Compound; Space group; Theory; Phonon-limited resistivity at 300 K [μΩ cm]; Phonon-limited mean free path of electrons at 300 K [nm]
Fe4Co8Ga3Ge; No. 221; phonons alone in PBEsol, with the spins held in order, at 300 K; 6.53; 22.1
Ni4H; Pm-3m; phonons alone in PBEsol, with the spins held in order, at 300 K; 4.70; 27.92